DFT results

1. Cu2ZnGeTe4 (space group C2): HSE06 hybrid DFT calculated band gap 0.6 eV
2. Hg5ZnS4Te2 (space group P3m1), on the lattice of Cd5ZnS4Te2: GGA-PBEsol mean nearest-neighbor separation 2.540 angstrom, ⟨d⟩ from the Hg site to its 4 NNs 2.630 angstrom
3. CsCl-type SnTe: HSE12 density of states N(E) averaged over approximately EF ± 0.2 eV 0.482 states/eV per atom, Fermi-surface average of vF 8.984 10⁵ m/s
4. Ca2TiGeO6 (space group I4/m): GW (G₀W₀@PBEsol) calculated band gap 5.1 eV
5. Ga₂Hg₂Sr (space group P4/nmm), biaxially strained by +1% in the (110) plane: r2SCAN meta-GGA a-axis length 4.568 angstrom, c-axis lattice parameter 11.55 angstrom, density 8.658 g/cc, mean nearest-neighbor separation 2.860 angstrom, min. Ga–1NN distance 2.656 angstrom, longest Ga–X distance (X = first-shell neighbor) 2.773 angstrom
6. Cd₆BeSe₇ (space group R3): PET-OMAD-S+D3(BJ) (machine-learned potential) (remark: without LO-TO splitting) highest optical phonon frequency at Γ 467 cm⁻¹
7. Sn₂CdPb₅Te₈ (space group Cm): GGA-PBEsol volume 32 Å^3/atom
8. CoNaRb₂H₆ (space group P-3m1), +3.6% shear deformation between [0001] and [1-100]: r2SCAN meta-GGA strong-absorption onset (α = 10 μm⁻¹) 4.310 eV, reflectance R at λ = 589 nm 8.334 %, index of refraction at 589 nm 1.812, optical extinction coefficient at a wavelength of 589 nm 0.000, index of refraction at 193 nm 1.230, optical extinction coefficient at a wavelength of 193 nm 0.607
9. FeNbAs (space group P-62m): GGA-PBEsol (remark: not the ground state) formation energy from the elements -0.5 eV/atom
10. Sc2Co4SnGe (space group P4/nmm): GGA-PBEsol transverse sound velocity vt of the polycrystalline aggregate 3.207 km s⁻¹, Debye temperature from elastic constants 447.5 K
11. KH₂PO₃Se (space group Cm), +2.4% shear deformation between [100] and [010]: r2SCAN meta-GGA electron band mass 0.44 mₑ
12. Lu₂Br₅ (space group P2₁/m): HISS calculated band gap 0.0 eV